First-principles data

PET-MAD-S 1.6 (machine-learned potential) predicts that Al2AuTi3 (1 0 0) [Cmmm, orthorhombic] (5.8 Å thin film) has a surface energy γ of 1.9 J/m².

r2SCAN+SOC gives Ag5Zr (1 1 0) [P4/mmm, tetragonal] (6.2 Å thin film) a work function of 4.1 eV.

vdW-DF-cx gives Zn6CoRu [Pmm2, orthorhombic] a calculated VBM–CBM gap of 0.0 eV.

SCAN+rVV10 gives Rb4CsBr5 [I4/mmm, tetragonal] (remark: doubtful: it includes the strain energy of another functional's geometry) a formation energy of -2.1 eV atom⁻¹.

DFT (r2SCAN) predicts that cadmium substituting for silver in ZnCuAgGeTe4 [I-4, tetragonal] (20% Cd doping) has a unit-cell parameter a of 6.163 angstrom, a lattice constant c of 12.29 angstrom, a doped-site bond distance d_avg, averaged over the 4 nearest neighbours of 2.813 angstrom and a change in average atomic volume of 1.107 %.

rVV10 gives arsenic substituting for sulfur (site 4 of 4) in Sn3VS4Te4 [P3m1, trigonal] (1/12 substitution) (remark: doubtful: the cells may differ in a second way, such as a distortion that only some of them made, so their differences needn't come from the stated change) a DOS near EF (about ±0.4 eV) of 0.562 states/eV per atom, a spin polarization P close to the Fermi level of 22.23 %, a net μ_spin per cell of 3.58 μB and a max. atomic spin moment ms of 1.379 μB.

DFT (r2SCAN) gives a neutral Ti vacancy (site 2 of 3) in Ti3Mo2Al2C3 [R3m] (40-atom cell, from the pure elements) an E_form of 5.2 eV.

DFT (r2SCAN) gives CuCrSc4C4 [Cm, monoclinic] an average distance from Cu to its 3 nearest neighbors of 2.017 angstrom and an average distance from Cr to its 3 nearest neighbors of 1.850 angstrom.